Crystal	Symmetry	Case	Method	Remark	Result
C2N2TaZr3	No. 166	biaxial ε∥ = +1%, (0001) plane	r2SCAN	-	εzz (z normal to the (0001) plane) -0.678 %
ordered Hf0.5Ti0.5ZrO	No. 1	under an applied pressure of 1.5 GPa	HSE06	-	density of electronic states g(E) within roughly 0.4 eV on either side of the Fermi level 0.245 states/eV per atom
Cu4Ga	I-42m	-	r2SCAN	-	density of electronic states g(E) within roughly 0.2 eV on either side of the Fermi level 0.378 states/eV per atom
AsCuLiRb	No. 11	biaxial ε∥ = +3%, (001) plane	DSH	-	calculated lowest direct band-gap energy E_dir 1.962 eV
Ta2Nb2Cr6CoNi	P2/m	-	MACE-MPA-0 (machine-learned potential)	-	atomic volume 14 A^3/atom
Pd2Ta3	No. 139	biaxial ε∥ = +1.5%, (100) plane	PET-OMAD-S (machine-learned potential)	-	atomic volume 17 A^3/atom
Ag2BaHfSe4	No. 23	-	LDA	doubtful: it includes the strain energy of another functional's geometry	formation enthalpy -1.0 eV atom⁻¹
BiCa2CdP	No. 36	-	HSE06	-	lattice parameter a 4.429 angstrom; b lattice parameter 17.55 angstrom; cell parameter along the c axis 7.003 angstrom; density ρ 5.279 g cm⁻³; mean distance to the closest neighbouring atom 2.870 angstrom; minimum first-shell distance around Cd 2.681 angstrom